Computed values

compound & symmetry & system & functional & remark & result & measured \\
\hline
2H-molybdenum ditelluride & - & As-on-Te substitution, 1/16 substitution & rev-vdW-DF2 & - & ΔE$_{sub}$ 0.62 eV & - \\
corundum-type In2O3 & R-3c & (0001) surface, 7.4 Å film & DFT-PBEsol & doubtful: it includes the strain energy of another functional's geometry & surface energy per unit area 1.03 J/m^2 & - \\
cubic Ag3 Fe1 & Pm$\bar{3}$m, No. 221 & - & DFT-PBEsol & not the ground state & bulk modulus 123 GPa & - \\
B1 sodium iodide (110) & - & film 6.8 angstroms in thickness & HSEsol & - & calculated E$_g$^dir 3.932 eV & bulk NaI (Fm-3m): band gap 5.96 eV (from Wannier series limit, n=1 and 2 lines, optical exciton series) \\
rhombohedral Ag1 Hf2 Ir1 Sn2 & R3m, No. 160 & neutral native Hf interstitial, 24-atom host supercell, chemical potentials taken from the elemental phases & DFT (LDA) & - & energy of formation 1.92 eV & - \\
trigonal ordered Sr$_{0.5}$Ca$_{0.5}$CuSb (11$\bar{2}$0) & P$\bar{3}$m1, No. 164 & film 9.0 angstroms in thickness & DFT-PBEsol & - & ionization energy 3.41 eV & - \\
monoclinic ordered HfSnS$_{1.5}$Se$_{2.5}$ & Cm, No. 8 & sheet, 2-layer stack & PBE+D3(BJ) & - & calculated E$_g$^dir 1.175 eV & - \\
TiMo2TaS8 & Pmm2 & Cl substituting for S (next to 1 Mo and 2 Ti), 1 in 32 & PET-OMat-S (machine-learned potential) & doubtful: it includes the strain energy of another functional's geometry & ΔE$_{sub}$ -1.03 eV & - \\
3C-silicon carbide & - & B-on-C substitution, 1/16 substitution & DFT-PBEsol & - & ΔE$_{sub}$ 2.22 eV & - \\
hexagonal ordered Si$_{0.5}$Ge$_{0.5}$O$_2$ & P6$_3$mc, No. 186 & - & DFT (LDA) & doubtful: the cell and its end members may not have kept one structure & SiO$_2$–GeO$_2$ mixing energy (P63/mmc endmembers as reference) 9.439 meV per atom & - \\
trigonal C1 Ge1 Si1 Sn1 (11$\bar{2}$0) & P3m1, No. 156 & film 7.4 angstroms in thickness & DFT (r2SCAN) & doubtful: it includes the strain energy of another functional's geometry & surface energy per unit area 0.97 J/m^2 & - \\
orthorhombic ordered TaAs$_{0.5}$P$_{0.5}$ & Imm2, No. 44 & - & DFT-PBE & - & average DOS within approximately ±0.2 eV of the Fermi level 0.141 states/eV per atom & - \\